Simulation summary

r²SCAN predicts that YTaN2O(100) surface (Pnma) (film 8.5 angstroms in thickness) has an EA of 3.56 eV.

HSE predicts that a neutral Ag vacancy (next to 4 Ag and 4 Zn) in La3Ag3Zn8 (C2/m) (28-atom cell, from the pure elements) (remark: doubtful: it includes the strain energy of another functional's geometry) has a defect formation enthalpy ΔHf of 1.41 eV.

r2SCAN+D3(BJ) gives GaAl2N2P(11-20) surface (P3m1) (film 10.0 angstroms in thickness) a γ_surf of 0.88 J/m^2.

HSE12 predicts that Hf3RhCu2(101) surface (P4/mmm) (film 9.2 angstroms in thickness) (remark: doubtful: it includes the strain energy of another functional's geometry) has a γ_surf of 1.93 J/m^2.

optB88-vdW gives Y8O3N3 (C222) (remark: doubtful: it includes the strain energy of another functional's geometry) a formation energy of -2.35 eV atom⁻¹.

GGA-PBEsol gives the (11-20) surface of GaAlP2 (R-3m) (7.7 Å film) an EA of 4.35 eV.

PBEsol+DMFT gives a neutral nitrogen vacancy (Vac_N) (next to 3 Hf and 3 V) in HfZr2V2N5 (R-3m) (40 atoms/cell) a largest screened d-shell local moment in the paramagnetic phase of 2.000 μ_B and a largest equal-time local magnetic moment of any d shell of 2.460 μ_B.

r2SCAN+SOC gives an aluminum dopant on an indium site (AlIn) (10-fold site) in Ba4SrIn6 (P-6m2) (sublattice concentration 1/18) (remark: doubtful: it includes the strain energy of another functional's geometry) a substitutional energy of 0.59 eV.

DFT-LDA predicts that Ti4WIn3 (P4/mmm) has an electronic DOS in a window of about ±0.4 eV centered on the Fermi energy of 0.812 states/eV per atom.

vdW-DF-C09 gives a film, in (001) orientation, of Ru2Co3 (approx. thickness: 13 Å, orientation: {110} (parent cubic basis)) a WF of 4.48 eV.

N12-SX gives a film, in (110) orientation, of K2Li2SnTe4 (approximately 9 Å thick, indexed in the ordered unit cell, with Se on the outermost Te sites) a computed smallest direct gap of 2.311 eV.

HSE predicts that a neutral scandium vacancy (VSc) (13-fold site) in YSc2Zn (P4mm) (32 atoms/cell) has an electronic DOS in a window of about ±0.4 eV centered on the Fermi energy of 0.978 states/eV per atom.